First-principles data

0/−1 couple [Cu(C<sub>4</sub>H<sub>4</sub>O<sub>5</sub>)(H<sub>2</sub>O)<sub>5</sub>]/[Cu(C<sub>4</sub>H<sub>4</sub>O<sub>5</sub>)(H<sub>2</sub>O)<sub>2</sub>]⁻ in water, with 3 H<sub>2</sub>O released, ligand, in any protonation state: L-malate by PBE0-D3(BJ)/SMD//B3LYP-D4 with 12 explicit outer waters (remark: the method's mean absolute error on like measurements is 0.19 V) -> standard redox potential (vs. SHE) 0.09 V
alpha-Al<sub>2</sub>O<sub>3</sub>, Al-site Si, net spin 1 μB at charge -2 and 0 μB at charge -3 by HISS (remark: one vibration describes it poorly; such values missed their lab check) -> Huang–Rhys S of the final charge state -2 after a vertical transition at the geometry of charge state -3 59, ħΩ (charge -2, -2/-3 configuration coordinate) 43 meV, Huang–Rhys S of the final charge state -3 after a vertical transition at the geometry of charge state -2 44, ħΩ (charge -3, -2/-3 configuration coordinate) 39 meV, emission FWHM at 0 K for hole capture in charge state -3 0.60 eV